Relaxed structures from a DFT study of the C vacancy at the 90° Shockley partial in C (Fd-3m)

They can include metastable forms and reference structures, such as a clean host or a free molecule. Learned potentials proposed many of the starting structures, and made any amorphous part.

The defect in the dipole's cell (C575, charge -1, net moment 1 μB), relaxed in r2SCAN:
575
Lattice="12.3639 -12.4029 0.0097 13.8274 12.4029 -0.0127 0 0 10.0687" pbc="T T T"
C 12.913 -10.569 0.01
C 14.328 -10.036 0.014
C 9.896 -8.532 0.007
C 14.273 -8.492 0.011
C 11.353 -7.997 0.009
C 15.699 -7.959 0.008
C 6.915 -6.467 0.01
C 11.336 -6.443 0.009
C 15.691 -6.431 0.009
C 12.799 -5.925 0.01
C 17.133 -5.924 0.003
C 12.824 -4.378 0.011
C 17.157 -4.402 0.011
C 14.294 -3.868 0.011
C 18.602 -3.921 0.022
C 5.4 -3.848 0.003
C 9.899 -3.844 0.007
C 18.652 -2.392 0.042
C 9.964 -2.289 0.01
C 14.369 -2.326 0.011
C 2.355 -1.813 0.011
C 11.486 -1.79 0.011
C 15.844 -1.823 0.01
C 15.985 -0.28 0.003
C 2.188 -0.246 0.027
C 11.637 -0.245 0.021
C 0.695 0.264 0.007
C 4.977 0.318 0.045
C 13.126 0.261 0.011
C 13.26 1.806 0.011
C 17.674 1.754 0.01
C 4.831 1.893 0.006
C 9 1.928 0.019
C 19.225 2.231 0.045
C 14.749 2.315 0.01
C 10.434 2.375 0.008
C 19.254 3.814 0.02
C 10.488 3.899 0.005
C 14.818 3.86 0.007
C 20.744 4.343 0.004
C 11.935 4.393 0.004
C 16.301 4.368 0.008
C 7.639 5.948 -0.004
C 11.956 5.925 0
C 16.317 5.924 0.003
C 9.082 6.434 0.007
C 13.401 6.44 -0.001
C 17.787 6.444 0.003
C 9.076 7.943 0.015
C 13.381 7.982 -0.006
C 17.766 8.01 -0.003
C 14.819 8.506 -0.006
C 14.751 10.053 -0.008
C 20.079 -1.936 0.11
C 8.779 0.446 0.175
C 20.362 -0.448 0.45
C 7.274 0.457 0.843
C 21.873 -0.445 1.083
C 6.946 1.944 1.139
C 7.662 -3.815 1.234
C 7.675 -2.233 1.204
C 22.113 -1.944 1.248
C 24.716 0.242 1.227
C 8.328 2.474 1.249
C 5.481 4.46 1.231
C 12.647 8.492 1.25
C 12.584 10.034 1.24
C 13.996 10.567 1.245
C 13.839 12.136 1.24
C 10.733 -10.591 1.258
C 12.163 -10.054 1.265
C 12.1 -8.507 1.266
C 16.423 -8.468 1.261
C 9.139 -8.031 1.266
C 13.539 -7.982 1.268
C 9.125 -6.453 1.264
C 13.525 -6.439 1.268
C 17.843 -6.437 1.255
C 19.287 -5.956 1.265
C 6.177 -5.939 1.269
C 10.601 -5.928 1.268
C 14.972 -5.923 1.268
C 19.295 -4.457 1.277
C 10.62 -4.366 1.268
C 14.998 -4.388 1.269
C 6.169 -4.347 1.259
C 20.726 -3.973 1.305
C 12.107 -3.86 1.27
C 16.45 -3.89 1.269
C 20.723 -2.479 1.337
C 16.512 -2.352 1.273
C 3.126 -2.32 1.271
C 12.179 -2.313 1.273
C 17.959 -1.878 1.284
C 4.587 -1.76 1.281
C 13.671 -1.806 1.271
C 9.268 -1.741 1.252
C 13.801 -0.26 1.27
C 18.078 -0.314 1.274
C 4.432 -0.199 1.341
C 9.52 -0.191 1.314
C 15.29 0.245 1.264
C 2.885 0.293 1.3
C 10.979 0.281 1.288
C 19.885 1.697 1.341
C 11.106 1.829 1.272
C 15.445 1.79 1.27
C 2.707 1.856 1.266
C 21.519 2.213 1.264
C 12.57 2.328 1.27
C 16.968 2.288 1.276
C 4.097 2.404 1.258
C 17.026 3.842 1.271
C 21.483 3.813 1.258
C 12.639 3.87 1.264
C 8.347 3.959 1.257
C 18.522 4.343 1.278
C 9.787 4.422 1.261
C 14.104 4.38 1.264
C 9.802 5.932 1.263
C 14.125 5.925 1.259
C 18.53 5.926 1.265
C 11.238 6.438 1.258
C 15.585 6.443 1.26
C 11.224 7.964 1.252
C 15.564 7.996 1.255
C 17.018 8.529 1.256
C 19.526 0.152 1.502
C 7.372 -0.159 2.318
C 22.498 0.195 2.421
C 6.204 2.47 2.435
C 12.917 -10.569 2.525
C 14.33 -10.035 2.53
C 9.9 -8.53 2.522
C 14.273 -8.494 2.527
C 11.355 -7.997 2.524
C 15.698 -7.967 2.525
C 6.916 -6.465 2.526
C 11.337 -6.443 2.525
C 15.688 -6.44 2.525
C 8.39 -5.925 2.52
C 12.799 -5.926 2.527
C 17.125 -5.937 2.52
C 12.823 -4.38 2.528
C 17.142 -4.426 2.527
C 8.396 -4.34 2.512
C 18.58 -3.962 2.529
C 14.29 -3.871 2.529
C 5.432 -3.818 2.522
C 9.894 -3.837 2.527
C 18.599 -2.476 2.544
C 22.826 -2.408 2.512
C 9.948 -2.278 2.533
C 14.361 -2.329 2.53
C 5.389 -2.219 2.514
C 2.348 -1.815 2.523
C 11.478 -1.786 2.537
C 15.825 -1.831 2.53
C 7.022 -1.698 2.451
C 15.946 -0.281 2.526
C 24.032 -0.294 2.465
C 2.182 -0.245 2.532
C 17.402 0.19 2.51
C 0.7 0.264 2.512
C 13.123 0.262 2.542
C 13.26 1.806 2.531
C 22.332 1.758 2.491
C 4.805 1.942 2.525
C 8.968 1.877 2.518
C 14.748 2.315 2.53
C 23.789 2.318 2.501
C 10.42 2.351 2.526
C 10.48 3.887 2.521
C 14.818 3.861 2.525
C 6.202 3.966 2.472
C 20.751 4.346 2.524
C 11.932 4.386 2.521
C 16.302 4.37 2.526
C 7.633 4.453 2.508
C 11.954 5.92 2.517
C 16.32 5.929 2.52
C 7.64 5.952 2.518
C 9.085 6.431 2.525
C 13.4 6.438 2.516
C 17.794 6.453 2.52
C 9.082 7.936 2.535
C 13.381 7.98 2.51
C 17.776 8.028 2.514
C 10.502 8.464 2.514
C 14.817 8.505 2.511
C 14.749 10.052 2.506
C 11.849 10.545 2.495
C 19.981 -1.952 2.636
C 11.628 -0.243 2.553
C 8.826 0.317 2.556
C 17.654 1.744 2.554
C 19.245 2.236 2.587
C 19.257 3.817 2.553
C 5.026 0.446 2.696
C 19.652 -0.462 2.939
C 6.52 0.453 3.376
C 18.152 -0.446 3.643
C 21.957 -0.32 3.707
C 24.73 0.244 3.741
C 6.848 1.932 3.671
C 10.734 -10.591 3.775
C 12.164 -10.054 3.783
C 12.1 -8.507 3.785
C 16.421 -8.463 3.788
C 9.154 -8.011 3.783
C 13.539 -7.983 3.786
C 9.134 -6.444 3.78
C 13.524 -6.441 3.786
C 17.845 -6.438 3.776
C 6.177 -5.939 3.785
C 10.605 -5.923 3.784
C 14.97 -5.926 3.785
C 19.287 -5.95 3.787
C 6.169 -4.35 3.779
C 10.624 -4.365 3.785
C 14.994 -4.394 3.788
C 19.296 -4.447 3.795
C 20.733 -3.967 3.806
C 12.11 -3.859 3.787
C 16.442 -3.901 3.787
C 7.658 -3.815 3.77
C 20.724 -2.462 3.834
C 16.499 -2.375 3.791
C 3.116 -2.329 3.778
C 12.183 -2.314 3.791
C 7.668 -2.23 3.753
C 17.933 -1.93 3.78
C 22.097 -1.9 3.76
C 4.555 -1.761 3.777
C 13.675 -1.805 3.791
C 9.229 -1.741 3.812
C 13.811 -0.26 3.796
C 4.283 -0.191 3.838
C 15.296 0.245 3.79
C 2.834 0.287 3.803
C 10.932 0.287 3.824
C 20.129 1.721 3.848
C 11.097 1.83 3.793
C 15.446 1.791 3.791
C 2.702 1.859 3.784
C 12.569 2.326 3.788
C 16.962 2.29 3.792
C 21.58 2.289 3.783
C 4.096 2.42 3.785
C 8.292 2.392 3.76
C 17.025 3.845 3.787
C 21.521 3.846 3.777
C 8.33 3.921 3.767
C 12.638 3.869 3.782
C 9.779 4.402 3.776
C 14.104 4.378 3.782
C 18.521 4.354 3.792
C 5.483 4.456 3.752
C 9.798 5.918 3.778
C 14.125 5.924 3.777
C 18.529 5.93 3.781
C 11.238 6.429 3.773
C 15.584 6.441 3.777
C 11.227 7.955 3.767
C 15.562 7.993 3.771
C 12.65 8.49 3.766
C 17.014 8.525 3.771
C 12.592 10.034 3.758
C 14.003 10.568 3.762
C 13.852 12.138 3.752
C 9.375 -0.196 3.861
C 20.522 0.165 3.942
C 6.427 -0.178 4.831
C 12.914 -10.569 5.047
C 14.329 -10.036 5.05
C 9.904 -8.526 5.043
C 14.273 -8.492 5.046
C 11.357 -7.994 5.045
C 15.699 -7.959 5.044
C 6.918 -6.463 5.045
C 11.338 -6.44 5.044
C 15.69 -6.432 5.044
C 8.393 -5.928 5.037
C 12.8 -5.924 5.046
C 17.132 -5.925 5.039
C 12.825 -4.378 5.047
C 17.155 -4.405 5.046
C 8.402 -4.349 5.028
C 14.294 -3.869 5.048
C 5.4 -3.848 5.037
C 9.9 -3.843 5.042
C 22.832 -2.426 5.016
C 5.341 -2.292 5.027
C 9.965 -2.288 5.046
C 2.356 -1.813 5.047
C 11.487 -1.789 5.048
C 15.844 -1.827 5.047
C 6.796 -1.724 4.963
C 16.013 -0.285 5.024
C 24.083 -0.29 4.999
C 17.561 0.196 5.001
C 22.641 0.185 4.958
C 0.696 0.264 5.045
C 17.702 1.743 5.024
C 13.263 1.805 5.049
C 22.364 1.757 5.031
C 4.83 1.893 5.041
C 14.752 2.313 5.048
C 23.799 2.326 5.032
C 10.434 2.374 5.044
C 6.206 2.45 4.968
C 19.265 3.818 5.044
C 10.488 3.898 5.04
C 14.82 3.859 5.043
C 6.197 3.956 5.001
C 7.631 4.443 5.023
C 11.936 4.393 5.039
C 16.303 4.366 5.043
C 20.752 4.35 5.036
C 7.64 5.946 5.031
C 11.957 5.924 5.035
C 16.318 5.923 5.038
C 9.086 6.425 5.035
C 13.401 6.44 5.034
C 17.788 6.445 5.038
C 9.085 7.927 5.04
C 13.383 7.982 5.028
C 17.766 8.011 5.032
C 10.507 8.455 5.019
C 14.819 8.507 5.029
C 14.753 10.054 5.027
C 11.856 10.54 5.01
C 18.601 -3.922 5.054
C 18.646 -2.393 5.064
C 14.369 -2.325 5.05
C 20.089 -1.948 5.121
C 2.188 -0.246 5.064
C 11.64 -0.245 5.06
C 4.977 0.318 5.08
C 13.132 0.261 5.052
C 9 1.928 5.054
C 19.261 2.236 5.062
C 8.779 0.445 5.21
C 20.418 -0.466 5.37
C 7.274 0.457 5.878
C 21.89 -0.46 6.086
C 7.675 -2.233 6.239
C 6.946 1.944 6.174
C 10.734 -10.592 6.3
C 12.163 -10.054 6.304
C 12.101 -8.507 6.303
C 16.423 -8.468 6.296
C 9.14 -8.031 6.302
C 13.54 -7.981 6.304
C 9.126 -6.453 6.299
C 13.526 -6.437 6.304
C 17.844 -6.435 6.291
C 19.286 -5.952 6.3
C 6.178 -5.939 6.303
C 10.602 -5.927 6.303
C 14.975 -5.92 6.303
C 10.621 -4.366 6.304
C 15.004 -4.383 6.305
C 19.299 -4.45 6.309
C 6.169 -4.348 6.293
C 20.74 -3.992 6.315
C 12.11 -3.859 6.306
C 16.459 -3.881 6.305
C 7.662 -3.814 6.269
C 20.739 -2.509 6.35
C 3.126 -2.32 6.307
C 12.183 -2.312 6.31
C 16.534 -2.341 6.308
C 22.123 -1.953 6.266
C 17.99 -1.858 6.315
C 4.587 -1.76 6.316
C 13.681 -1.804 6.309
C 9.268 -1.74 6.287
C 13.822 -0.262 6.309
C 18.183 -0.31 6.308
C 9.52 -0.191 6.349
C 15.338 0.246 6.302
C 19.6 0.17 6.341
C 24.718 0.241 6.276
C 2.884 0.294 6.336
C 10.98 0.281 6.323
C 19.911 1.675 6.35
C 11.107 1.83 6.307
C 15.465 1.786 6.303
C 2.707 1.856 6.301
C 21.52 2.213 6.294
C 12.572 2.328 6.305
C 16.989 2.278 6.303
C 4.097 2.405 6.293
C 8.328 2.474 6.284
C 17.035 3.836 6.3
C 21.486 3.813 6.291
C 12.64 3.87 6.3
C 8.347 3.959 6.293
C 18.528 4.339 6.307
C 9.787 4.422 6.296
C 14.105 4.379 6.299
C 5.481 4.461 6.266
C 9.802 5.931 6.297
C 14.126 5.925 6.294
C 18.532 5.924 6.298
C 11.239 6.437 6.292
C 15.586 6.442 6.294
C 11.225 7.963 6.287
C 15.564 7.996 6.29
C 12.648 8.491 6.285
C 17.019 8.529 6.291
C 12.586 10.032 6.277
C 13.996 10.567 6.283
C 13.841 12.136 6.285
C 4.432 -0.199 6.376
C 7.372 -0.159 7.352
C 8.396 -4.341 7.546
C 22.819 -2.41 7.543
C 5.389 -2.22 7.548
C 7.022 -1.698 7.486
C 24.005 -0.303 7.511
C 22.416 0.179 7.456
C 22.302 1.742 7.529
C 23.775 2.308 7.54
C 6.204 2.471 7.47
C 6.202 3.967 7.507
C 7.632 4.455 7.543
C 13.38 7.98 7.546
C 17.777 8.027 7.548
C 10.5 8.464 7.548
C 14.816 8.504 7.546
C 14.748 10.051 7.542
C 11.841 10.543 7.531
C 12.916 -10.569 7.562
C 14.33 -10.034 7.566
C 9.892 -8.537 7.558
C 14.274 -8.492 7.562
C 11.352 -8 7.56
C 15.7 -7.964 7.56
C 6.915 -6.468 7.561
C 11.336 -6.444 7.561
C 15.692 -6.435 7.56
C 8.388 -5.928 7.555
C 12.8 -5.925 7.562
C 17.13 -5.928 7.555
C 12.827 -4.378 7.563
C 17.155 -4.41 7.562
C 14.299 -3.866 7.564
C 18.591 -3.93 7.567
C 5.432 -3.818 7.557
C 9.894 -3.837 7.562
C 18.662 -2.407 7.567
C 9.948 -2.279 7.568
C 14.377 -2.323 7.566
C 20.058 -2.007 7.574
C 2.347 -1.816 7.56
C 11.48 -1.786 7.571
C 15.858 -1.819 7.568
C 16.011 -0.279 7.573
C 2.181 -0.246 7.569
C 11.632 -0.243 7.586
C 17.539 0.211 7.582
C 0.699 0.264 7.551
C 8.825 0.317 7.59
C 13.133 0.262 7.574
C 17.69 1.75 7.585
C 13.265 1.806 7.564
C 4.806 1.943 7.559
C 8.968 1.877 7.553
C 19.241 2.219 7.608
C 14.757 2.313 7.561
C 10.419 2.352 7.561
C 19.261 3.807 7.58
C 10.48 3.888 7.556
C 14.822 3.859 7.557
C 20.747 4.34 7.556
C 11.932 4.387 7.556
C 16.306 4.366 7.557
C 11.954 5.921 7.552
C 16.321 5.926 7.553
C 7.64 5.955 7.553
C 9.084 6.433 7.561
C 13.399 6.438 7.551
C 17.795 6.45 7.554
C 9.081 7.936 7.567
C 5.027 0.446 7.731
C 6.52 0.453 8.41
C 21.817 -0.363 8.73
C 6.848 1.933 8.705
C 10.722 -10.596 8.809
C 12.158 -10.057 8.817
C 12.097 -8.509 8.819
C 16.422 -8.462 8.822
C 9.143 -8.024 8.818
C 13.539 -7.982 8.82
C 9.129 -6.451 8.815
C 13.525 -6.438 8.82
C 17.847 -6.434 8.809
C 6.176 -5.942 8.819
C 10.602 -5.927 8.818
C 14.975 -5.921 8.819
C 19.287 -5.944 8.82
C 6.168 -4.352 8.813
C 10.622 -4.367 8.818
C 15.004 -4.384 8.822
C 19.297 -4.437 8.828
C 20.729 -3.957 8.844
C 12.111 -3.86 8.821
C 16.461 -3.882 8.822
C 7.658 -3.816 8.804
C 20.711 -2.442 8.84
C 3.116 -2.329 8.812
C 12.185 -2.314 8.823
C 16.538 -2.346 8.826
C 7.667 -2.231 8.787
C 18.009 -1.864 8.835
C 22.077 -1.9 8.794
C 4.555 -1.762 8.811
C 13.68 -1.804 8.822
C 9.229 -1.741 8.846
C 18.206 -0.363 8.839
C 13.818 -0.26 8.824
C 15.311 0.247 8.82
C 24.706 0.24 8.775
C 2.836 0.287 8.837
C 11.097 1.83 8.825
C 15.452 1.791 8.822
C 2.703 1.86 8.818
C 12.57 2.326 8.82
C 16.967 2.292 8.826
C 21.541 2.255 8.818
C 4.097 2.42 8.819
C 8.292 2.393 8.794
C 17.025 3.844 8.821
C 21.5 3.828 8.812
C 8.33 3.922 8.801
C 12.639 3.87 8.815
C 18.521 4.347 8.826
C 9.777 4.405 8.812
C 14.105 4.378 8.814
C 5.484 4.458 8.786
C 9.795 5.924 8.815
C 14.125 5.924 8.81
C 18.529 5.926 8.815
C 11.236 6.431 8.809
C 15.585 6.44 8.81
C 11.222 7.957 8.803
C 15.562 7.992 8.805
C 12.646 8.49 8.802
C 17.014 8.524 8.805
C 12.584 10.034 8.793
C 13.997 10.567 8.798
C 13.843 12.135 8.788
C 4.284 -0.191 8.873
C 9.374 -0.196 8.894
C 10.932 0.288 8.856
C 20.048 1.685 8.891
C 20.223 0.149 9.106
C 6.427 -0.178 9.865
C 6.796 -1.724 9.997
C 24.045 -0.294 10.022
C 22.563 0.18 9.976
C 6.206 2.451 10.002
C 6.197 3.957 10.035
C 11.842 10.541 10.044
C 8.39 -5.931 10.071
C 8.4 -4.351 10.062
C 22.816 -2.421 10.053
C 5.341 -2.292 10.061
C 17.509 0.209 10.064
C 22.333 1.746 10.058
C 23.784 2.318 10.062
C 7.631 4.444 10.057
C 10.499 8.461 10.057
